Q: What does r2SCAN+rVV10 give for the (001) surface of BaYScSn2Se (Pmmn)?
A: The surface energy is 0.41 J/m2.

Task: estimate the r2SCAN+rVV10 result for the Cu2Sc6O(0 1 2) surface (#14).
Answer: surface energy 1.75 J/m2

Q: What does DFT-r2SCAN give for the SnIn2Ir2(1 0 2) surface (#54)?
A: The surface energy is 1.25 J/m2.

Task: estimate the DFT-r2SCAN result for the Be3ZnSe4(1 1 0) surface (#31).
Answer: surface energy 0.45 J/m2

Q: What does r2SCAN+rVV10 give for the Ca4As2O(1 0 1) surface (#62)?
A: The surface energy is 0.88 J/m2.

Task: estimate the DFT-r2SCAN result for the MnCa4Si3(1 1 2) surface (#140).
Answer: surface energy 0.76 J/m2

Q: What does DFT-r2SCAN give for the AlNiNd(21-31) surface (#189) (no spin)?
A: The surface energy is 1.33 J/m2.

Q: What does DFT-r2SCAN give for the (001) surface of monoclinic CoSb2 (P21/c) (no spin)?
A: The surface energy is 1.03 J/m2.

Task: estimate the r2SCAN+rVV10 result for the InY3S(1 0 2) surface (#62).
Answer: surface energy 1.28 J/m2

Task: estimate the DFT-r2SCAN result for the (0001) surface of Sn5As6 (P3m1) (remark: perhaps lowered by a distortion).
Answer: surface energy 0.34 J/m2

Q: What does DFT-r2SCAN give for the Co5Nb(1 1 2) surface (#123)?
A: The surface energy is 2.64 J/m2.

Q: What does DFT-r2SCAN give for the OsRe2Nb5(1 0 1) surface (#139)?
A: The surface energy is 2.88 J/m2.

Q: What does DFT-r2SCAN give for the (021) surface of Zn2I2BrCl (Cmc21)?
A: The surface energy is 0.11 J/m2.

Q: What does DFT (LDA) give for the Zn3Be12Cu8Zr2Sc4(1 0 0) surface (#139)?
A: The surface energy is 2.20 J/m2.

Q: What does DFT-r2SCAN give for the Mg3Nd6O2N2Se6F2(-2 1 3) surface (#2)?
A: The surface energy is 0.76 J/m2.

Q: What does DFT-r2SCAN give for the L12 Pd3Fe(1 0 0) surface?
A: The surface energy is 1.85 J/m2.

Task: estimate the DFT-r2SCAN result for the (031) surface of Y5Ni10Al2 (Imm2) (no spin).
Answer: surface energy 1.57 J/m2

Task: estimate the DFT-r2SCAN result for the calcium-ferrite-type Ga2CaO4(1 0 1) surface (#62).
Answer: surface energy 1.37 J/m2

Q: What does DFT-r2SCAN give for the Al3MnSc2(02-21) surface (#166)?
A: The surface energy is 1.57 J/m2.

Q: What does DFT-r2SCAN give for the Be2ZnN2(0001) surface (#164)?
A: The surface energy is 1.11 J/m2.

Q: What does DFT-r2SCAN give for the Fe7Mn2Si3(11-20) surface (#156)?
A: The surface energy is 2.11 J/m2.

Q: What does DFT-r2SCAN give for the Ir2Hf2Y(1 0 5) surface (#139)?
A: The surface energy is 1.74 J/m2.

Task: estimate the DFT-r2SCAN result for the Al3MnTa2(11-23) surface (#166).
Answer: surface energy 2.23 J/m2

Q: What does DFT-PBEsol give for the GaPtMgLi(0001) surface (#164)?
A: The surface energy is 0.60 J/m2.

Task: estimate the r2SCAN+rVV10 result for the ZrTe3(0 0 1) surface (#11).
Answer: surface energy 0.20 J/m2

Q: What does DFT-r2SCAN give for the (10-12) surface of Ba24Ir(BO3)8P7 (P-3m1)?
A: The surface energy is 0.80 J/m2.

Q: What does DFT-r2SCAN give for the (010) surface of LaAs3O9 (C2221)?
A: The surface energy is 0.52 J/m2.

Task: estimate the r2SCAN+rVV10 result for the Sc2CuTlSeS3(0 0 1) surface (#10).
Answer: surface energy 0.30 J/m2

Task: estimate the DFT-r2SCAN result for the MoZr4C4N(21-30) surface (#194).
Answer: surface energy 2.63 J/m2

Task: estimate the DFT-r2SCAN result for the BeTcTi2(1 1 0) surface (#123).
Answer: surface energy 2.52 J/m2

Task: estimate the DFT-r2SCAN result for the (010) surface of CuGa15As15I (Cm).
Answer: surface energy 0.61 J/m2

Task: estimate the r2SCAN+rVV10 result for the TlSbO3(0001) surface (#160) (remark: may be polar).
Answer: surface energy 0.97 J/m2